Crystal; Symmetry; Functional; Net magnetic moment [μB/atom]
tetragonal CrPaF6; I4/mmm, #139; r2SCAN+U; 0.62
rhombohedral RbTl2PuI6; R3, #146; r2SCAN+rVV10; 0.50
orthorhombic HfZrCoNi; Amm2, #38; DFT (r2SCAN); 0.00
tetragonal Fr2PdCl5; P4/mmm, #123; r2SCAN+rVV10; 0.00
tetragonal La2MgCoAl; P4/mmm, #123; DFT (r2SCAN); 0.12
orthorhombic Fe3P6O20; C222_1, #20; r2SCAN+U; 0.21
spinel Lu2MnSe4; -; r2SCAN+rVV10; 0.00
rhombohedral Rb3La3USe8; R-3m, #166; r2SCAN+rVV10; 0.00
MnIrO6; C2; r2SCAN+rVV10; 0.00
orthorhombic TiAu3; Pmmn, #59; DFT (r2SCAN); 0.00
monoclinic K2PdF8; C2/m, #12; DFT (r2SCAN); 0.00
tetragonal BiCrGeO6; P4_2nm, #102; r2SCAN+U; 0.00